Simulation summary

## ZrNb₅Ir₂ [P-4m2, No. 115]
DFT (PBEsol) results
V/N: 17.0 Å³/atom

## Ca2CdSi [Fm-3m]
r2SCAN meta-GGA results
V/N: 25.0 Å³/atom

## MgRh₄Zn₃ [R-3m, No. 166]
DFT (PBEsol) results
V/N: 13.5 Å³/atom

## SrNiAl₂ [R-3m, No. 166]
DFT (PBEsol) results
V/N: 21.4 Å³/atom